DFT results

| formula | space group | theory | electronic density of states near the Fermi level (within about 0.2 eV) [states/eV per atom] |
|---|---|---|---|
| NbWS₃Te | P3m1, No. 156 | LDA (VWN) | 0.691 |